{"formula": "CoAgCuAl5", "sg": "P3m1", "xc": "DFT (LDA)", "N(E) within ~0.2 eV of EF [states/eV per atom]": 0.321}